Formula, Symmetry, System, Functional, Remark, Result
Fe2Ta3W, #123, -, PBEsol+DMFT, -, largest local d moment surviving at long times in the paramagnet 0.627 μ_B; largest unscreened (instantaneous) d-shell local moment 1.807 μ_B; quasiparticle mass renormalization 1.661
AlO3Ti, #148, +1.5% biaxial strain in the (0001) plane, PBEsol+DMFT, -, largest local d moment surviving at long times in the paramagnet 0.684 μ_B; largest unscreened (instantaneous) d-shell local moment 1.356 μ_B; quasiparticle mass renormalization 2.380
Fe6InSi, #166, -, PBEsol+DMFT, -, largest local d moment surviving at long times in the paramagnet 2.290 μ_B; largest unscreened (instantaneous) d-shell local moment 2.578 μ_B
YNbSe4, I41/a, -, PBEsol+DMFT, -, largest local d moment surviving at long times in the paramagnet 0.000 μ_B; largest unscreened (instantaneous) d-shell local moment 1.667 μ_B
C4NbZr4, #87, -, PBEsol+DMFT, -, largest local d moment surviving at long times in the paramagnet 0.171 μ_B; largest unscreened (instantaneous) d-shell local moment 1.683 μ_B; quasiparticle mass renormalization 1.063
NbPt12Sb2Zr, #139, -, PBEsol+DMFT, -, largest local d moment surviving at long times in the paramagnet 0.146 μ_B; largest unscreened (instantaneous) d-shell local moment 1.704 μ_B; quasiparticle mass renormalization 1.016
PtS2Se2Ti, #6, -, PBEsol+DMFT, -, largest local d moment surviving at long times in the paramagnet 0.048 μ_B; largest unscreened (instantaneous) d-shell local moment 1.471 μ_B
Co2NiPt2, #160, on the lattice of Co2NiAl2, PBEsol+DMFT, -, largest local d moment surviving at long times in the paramagnet 1.477 μ_B; largest unscreened (instantaneous) d-shell local moment 1.823 μ_B; quasiparticle mass renormalization 3.914
Ni2SiY2, #71, -, PBEsol+DMFT, -, largest local d moment surviving at long times in the paramagnet 0.055 μ_B; largest unscreened (instantaneous) d-shell local moment 0.999 μ_B; quasiparticle mass renormalization 1.096
Co4MnTe6, #148, -, PBEsol+DMFT, not the ground state, largest local d moment surviving at long times in the paramagnet 3.007 μ_B; largest unscreened (instantaneous) d-shell local moment 3.254 μ_B
Ta2FeCu, P4/mmm, -, PBEsol+DMFT, -, largest local d moment surviving at long times in the paramagnet 0.975 μ_B; largest unscreened (instantaneous) d-shell local moment 1.906 μ_B; quasiparticle mass renormalization 2.162
Nb2NiBi, P21/m, -, PBEsol+DMFT, -, largest local d moment surviving at long times in the paramagnet 0.122 μ_B; largest unscreened (instantaneous) d-shell local moment 1.746 μ_B; quasiparticle mass renormalization 1.224
AsRh4Zn3, #139, -, PBEsol+DMFT, -, largest local d moment surviving at long times in the paramagnet 0.033 μ_B; largest unscreened (instantaneous) d-shell local moment 1.107 μ_B; quasiparticle mass renormalization 1.107
Fe2Ni3PtRe4, #99, on the lattice of Mn4Fe2PtNi3, PBEsol+DMFT, -, largest local d moment surviving at long times in the paramagnet 1.644 μ_B; largest unscreened (instantaneous) d-shell local moment 2.165 μ_B
Hf2FeSi, I-4m2, -, PBEsol+DMFT, -, largest local d moment surviving at long times in the paramagnet 0.338 μ_B; largest unscreened (instantaneous) d-shell local moment 1.781 μ_B; quasiparticle mass renormalization 1.258
Ni2PtSc3, #123, -, PBEsol+DMFT, -, largest local d moment surviving at long times in the paramagnet 0.066 μ_B; largest unscreened (instantaneous) d-shell local moment 1.006 μ_B; quasiparticle mass renormalization 1.127
CaCoMg2, #63, on the lattice of CaMg2Ir, PBEsol+DMFT, -, largest local d moment surviving at long times in the paramagnet 0.436 μ_B; largest unscreened (instantaneous) d-shell local moment 1.298 μ_B; quasiparticle mass renormalization 1.605
Ni5S2Sn, #139, on the lattice of Ni5GeS2, PBEsol+DMFT, -, largest local d moment surviving at long times in the paramagnet 0.091 μ_B; largest unscreened (instantaneous) d-shell local moment 1.024 μ_B; quasiparticle mass renormalization 1.361
Ni2CuSn, Fm-3m, +1% uniaxial strain along [110], PBEsol+DMFT, -, largest local d moment surviving at long times in the paramagnet 0.056 μ_B; largest unscreened (instantaneous) d-shell local moment 0.934 μ_B; quasiparticle mass renormalization 1.275
Pd3ZnO6, Cmmm, -1.5% uniaxial strain along [010], PBEsol+DMFT, -, largest local d moment surviving at long times in the paramagnet 0.024 μ_B; largest unscreened (instantaneous) d-shell local moment 0.879 μ_B
Cr3Ir7, #12, -, PBEsol+DMFT, -, largest local d moment surviving at long times in the paramagnet 1.361 μ_B; largest unscreened (instantaneous) d-shell local moment 2.432 μ_B; quasiparticle mass renormalization 1.902
L12 NbRu3, Pm-3m, -1.2% uniaxial strain along [110], PBEsol+DMFT, -, largest local d moment surviving at long times in the paramagnet 0.159 μ_B; largest unscreened (instantaneous) d-shell local moment 1.703 μ_B; quasiparticle mass renormalization 1.210
CoInSc3, #194, -0.8% uniaxial strain along [1-100], PBEsol+DMFT, -, largest local d moment surviving at long times in the paramagnet 0.069 μ_B; largest unscreened (instantaneous) d-shell local moment 1.369 μ_B; quasiparticle mass renormalization 1.024
CFe6N2, #162, at 20 GPa, PBEsol+DMFT, -, largest local d moment surviving at long times in the paramagnet 0.664 μ_B; largest unscreened (instantaneous) d-shell local moment 1.896 μ_B; quasiparticle mass renormalization 1.929
CoNi5Pd2, #65, -, PBEsol+DMFT, -, largest local d moment surviving at long times in the paramagnet 1.668 μ_B; largest unscreened (instantaneous) d-shell local moment 1.898 μ_B
RbCuCoTe2, I-4m2, on the lattice of RbCuMnTe2, PBEsol+DMFT, -, largest local d moment surviving at long times in the paramagnet 2.854 μ_B; largest unscreened (instantaneous) d-shell local moment 2.890 μ_B
Mn3Si, #225, +1% biaxial strain in the (001) plane, PBEsol+DMFT, -, largest local d moment surviving at long times in the paramagnet 2.247 μ_B; largest unscreened (instantaneous) d-shell local moment 2.715 μ_B
Mn2Te6Ti, #164, -, PBEsol+DMFT, -, largest local d moment surviving at long times in the paramagnet 2.955 μ_B; largest unscreened (instantaneous) d-shell local moment 3.216 μ_B
BaNb5O8, #83, +0.75% biaxial strain in the (001) plane, PBEsol+DMFT, -, largest local d moment surviving at long times in the paramagnet 0.074 μ_B; largest unscreened (instantaneous) d-shell local moment 1.541 μ_B; quasiparticle mass renormalization 1.106
Sr2LaFe3O9, P-3m1, -0.5% biaxial strain in the (0001) plane, PBEsol+DMFT, -, largest local d moment surviving at long times in the paramagnet 3.985 μ_B; largest unscreened (instantaneous) d-shell local moment 4.111 μ_B
FeNi4Zn3, P4/mmm, +1% biaxial strain in the (001) plane, PBEsol+DMFT, -, largest local d moment surviving at long times in the paramagnet 2.338 μ_B; largest unscreened (instantaneous) d-shell local moment 2.637 μ_B
FeN, #139, -, PBEsol+DMFT, -, largest local d moment surviving at long times in the paramagnet 2.119 μ_B; largest unscreened (instantaneous) d-shell local moment 2.616 μ_B